Calculated properties

When H_i defect in amorphous In-Hf oxide, cation ratio In:Hf = 5:1 (structure 1, 155 atoms per cell, EF = EC, μ = ½E(H2)) is calculated with r2SCAN (remark: a learned potential made the glass; not checked against measurements), the ΔEf of the most stable configuration among the sites, q = +1 is -1.25 eV, the energy of formation at the most favourable site (charge -1, only the hydride included at -1) is 1.15 eV and the formation energy at the energetically preferred site for a hydroxyl beside a pair of trapped electrons, net charge -1 is 0.40 eV.
When H interstitial in 4:1:1 (In:Sn:Zn) amorphous In-Sn-Zn oxide (average over samples, Fermi energy at the conduction band bottom, with respect to ½H2) is calculated with r2SCAN (remark: a learned potential made the glass; not checked against measurements), the ΔEf of the most stable configuration among the sites, q = +1 is -1.67 eV and the energy of formation at the most favourable site (charge -1, only the hydride included at -1) is 1.27 eV.
When interstitial H in amorphous In-Si oxide (In:Si = 14:1) (152-atom sample no. 3, Fermi level at the conduction band minimum, against ½H2) is calculated with HSE06 (remark: a learned potential made the glass; not checked against measurements), the ΔEf of the most stable configuration among the sites, q = +1 is -1.59 eV and the energy of formation at the most favourable site (charge -1, only the hydride included at -1) is 0.63 eV.
When H interstitial in 1:1:2 (In:Ga:Zn) amorphous In-Ga-Zn oxide (structure 1, 162 atoms per cell, EF = EC, μ = ½E(H2)) is calculated with HSE06 (remark: a learned potential made the glass; not checked against measurements), the ΔEf of the most stable configuration among the sites, q = +1 is -1.14 eV.